Q: What does r²SCAN on r²SCAN+rVV10 geometries give for a C atom (bonded to 3 H and C) of intact adsorbed acetic acid on HfO2(001) (monoclinic, hydroxylated, bridging OH at 7.6 nm⁻²) (adsorbate coverage of 0.95 per nm²) (remark: at best metastable, as a reacted form is lower)?
A: The atoms-in-molecules (AIM) charge on C in the ground state is -0.04 e, the q_Bader(C) with the core hole (hole charge included) is -1.11 e and the ΔN_Bader of the adsorbate (core-hole state minus ground state, overestimates charge transfer) is 0.10.